## orthorhombic VMg$_{2}$BiO$_{6}$ [Cmcm, no. 63]
r2SCAN results
average net Bader charge per Bi atom: 1.89 e
average net Bader charge per Mg atom: 1.76 e
average net Bader charge per V atom: 2.27 e
average net Bader charge per O atom: -1.28 e

## tetragonal Ga$_{4}$Pt$_{3}$RuLa$_{2}$ [P$\bar{4}$m2, no. 115]
r2SCAN results
average net Bader charge per La atom: 1.66 e
average net Bader charge per Ru atom: -0.63 e
average net Bader charge per Pt atom: -1.41 e
average net Bader charge per Ga atom: 0.38 e

## orthorhombic Au$_{4}$Pd$_{3}$Zr [Immm, no. 71]
r2SCAN results
average net Bader charge per Zr atom: 1.88 e
average net Bader charge per Pd atom: -0.29 e
average net Bader charge per Au atom: -0.25 e

## cubic TiFeBa$_{2}$O$_{6}$ [Fm$\bar{3}$m, no. 225]
r2SCAN+U results
average net Bader charge per Ba atom: 1.58 e
average net Bader charge per Fe atom: 1.95 e
average net Bader charge per Ti atom: 2.32 e
average net Bader charge per O atom: -1.24 e

## monoclinic Tl$_{8}$Br$_{4}$Cl$_{3}$F [C2/m, no. 12]
r2SCAN+rVV10 results
average net Bader charge per Tl atom: 0.71 e
average net Bader charge per Br atom: -0.67 e
average net Bader charge per Cl atom: -0.72 e
average net Bader charge per F atom: -0.83 e

## tetragonal Al$_{6}$RhLa [P4/mmm, no. 123]
r2SCAN results
average net Bader charge per La atom: 1.33 e
average net Bader charge per Rh atom: -3.90 e
average net Bader charge per Al atom: 0.52 e

## tetragonal ZnPt$_{9}$Cr$_{2}$ [P4/mmm, no. 123]
r2SCAN results
average net Bader charge per Cr atom: 1.19 e
average net Bader charge per Pt atom: -0.35 e
average net Bader charge per Zn atom: 0.79 e

## CsCl-type HgCa
r2SCAN results
average net Bader charge per Ca atom: 1.36 e
average net Bader charge per Hg atom: -1.36 e

## tetragonal Pd$_{6}$FeW [P4/mmm, no. 123]
r2SCAN results
average net Bader charge per W atom: 1.15 e
average net Bader charge per Fe atom: 0.75 e
average net Bader charge per Pd atom: -0.32 e

## cubic Al$_{16}$Pd$_{7}$Hf$_{6}$ [Fm$\bar{3}$m, no. 225]
r2SCAN results
average net Bader charge per Hf atom: 1.12 e
average net Bader charge per Pd atom: -3.62 e
average net Bader charge per Al atom: 1.16 e

## hexagonal AuTi$_{4}$SiN$_{2}$ [P$\bar{6}$m2, no. 187]
r2SCAN results
average net Bader charge per Ti atom: 1.52 e
average net Bader charge per Au atom: -1.20 e
average net Bader charge per Si atom: -1.14 e
average net Bader charge per N atom: -1.88 e

## TiNi12Ge3 [P4/mmm]
r2SCAN results
average net Bader charge per Ti atom: 1.46 e
average net Bader charge per Ni atom: -0.17 e
average net Bader charge per Ge atom: 0.21 e

## TiPd2Cu [I4/mmm]
r2SCAN results
average net Bader charge per Ti atom: 1.54 e
average net Bader charge per Pd atom: -0.72 e
average net Bader charge per Cu atom: -0.11 e

## rhombohedral Mo$_{3}$V$_{2}$ [R$\bar{3}$m, no. 166]
r2SCAN results
average net Bader charge per V atom: 0.67 e
average net Bader charge per Mo atom: -0.44 e

## Sc$_2$FeNiC [P4/mmm]
r2SCAN results
average net Bader charge per Sc atom: 1.60 e
average net Bader charge per Fe atom: -0.01 e
average net Bader charge per Ni atom: -1.35 e
average net Bader charge per C atom: -1.85 e

## tetragonal NH$_{4}$CrF$_{4}$ [P4$_{2}$/mbc, no. 135]
r2SCAN+U+rVV10 results
average net Bader charge per N atom: -1.16 e
average net Bader charge per H atom: 0.51 e
average net Bader charge per Cr atom: 2.08 e
average net Bader charge per F atom: -0.74 e